{"compound": "trigonal ZrTe2(0001) deposited on rhombohedral RbTmO2(0001)", "method": "r²SCAN+rVV10", "remark": "this method failed a lab check: work of separation", "separation work [J/m^2]": 0.44}
{"compound": "tetragonal TaMoN(001) deposited on trigonal Sb2Te(0001)", "method": "r²SCAN+rVV10", "separation work [J/m^2]": 0.97, "shortest distance across the interface [Å]": 2.88, "work function difference (TaMoN minus Sb2Te) [eV]": -1.54}
{"compound": "Ge(111)–Sc interface", "method": "r²SCAN with HSE06 band edges", "electron barrier height [eV]": 0.32, "hole barrier height [eV]": 0.33}
{"compound": "trigonal Ni2In3(10-10) deposited on tetragonal ZnSnAs2(110)", "method": "r²SCAN+rVV10 with HSE06 band edges", "remark": "this method failed a lab check: a barrier's change between two metals on one substrate", "electron barrier height [eV]": 0.31, "hole barrier height [eV]": 0.34}